Simulation summary

* single Ti atom on a pristine 2D InSe sheet, one monolayer thick and freestanding, saddle-point geometry for through-sheet diffusion: r²SCAN+rVV10 (remark: the spin state depends on the k-mesh; the highest hop lies on one face, not in the crossing) Hirshfeld-partitioned spin magnetization on Ti 2.38 μB, total magnetisation 2 μB
* single Ti atom on unsupported pristine trigonal-prismatic (1H) monolayer MoS2 at 6% equibiaxial tensile strain, in its adsorbed configuration: r²SCAN+rVV10 (remark: the spin state depends on the k-mesh) Hirshfeld-partitioned spin magnetization on Ti 1.80 μB, total magnetisation 2 μB